Computed values

Crystal & Symmetry & Method & Sizes of spin moments (with spin-orbit coupling, Ce) [μB] & Net spin moment (with spin-orbit coupling) [μB per formula unit] \\
\hline
monoclinic CeHg$_{2}$In$_{3}$Cl$_{6}$ & C2/m & r2SCAN+U & 0.98 & 0.99 \\